Sc9ZrIn2 [P4/mmm], Hf substituting for Sc (site 2 of 4), 5.56% Hf | PBEsol | density of states within about 0.4 eV of the Fermi level: 1.308 states/eV per atom
Fe2O3 [R-3c], phosphorus dopant on an oxygen site, site fraction 1/24 | PBEsol (remark: doubtful) | substitution energy: 4.15 eV
LaY2Cu [P4/mmm], (110) surface, 7.4 Å film | vdW-DF-C09 | density of states within about 0.2 eV of the Fermi level: 1.493 states/eV per atom
Rb2Te5(001) slab [C2/m], 5.1-Å-thick slab | evGW0@r2SCAN | theoretical smallest direct gap: 2.423 eV
CdK2S4Sn(100) slab [C2], 17.7-Å-thick slab | HSE06 | ionization energy: 6.38 eV
C3Nb4Ta2 [Cm] | r2SCAN+SOC | density of states within about 0.4 eV of the Fermi level: 0.344 states/eV per atom
Ge4La2PdRh(110) slab [Amm2], 4.6-Å-thick slab | r2SCAN | work function: 3.67 eV
AgBHg2Se4 [I-4], gold dopant on a silver site, site fraction 1/4 | r2SCAN+D3(BJ) (remark: doubtful: it includes the strain energy of another functional's geometry) | substitution energy: 0.58 eV
Br2Yb(110) slab [Pnnm], 9.3-Å-thick slab | PBEsol (remark: doubtful: two programs disagree under PBEsol; 4f levels left out) | theoretical smallest direct gap: 4.301 eV
Cr2TaW [P4/mmm], hafnium dopant on a tantalum site, dopant: Hf, 12.5% | HSE06 | density of states within about 0.4 eV of the Fermi level: 0.549 states/eV per atom
Cd6ZnTe7 [R3m], neutral Cd vacancy (site 5 of 6), 42-atom cell | PBEsol | mean outward shift of the defect site's first shell of neighbours: -0.303 Å | largest shift of a host atom: 0.380 Å
Pd3Bi2S2 [I213], neutral Pd interstitial, 28-atom cell, from the pure elements | LDA (remark: doubtful: it includes the strain energy of another functional's geometry) | formation energy: 0.29 eV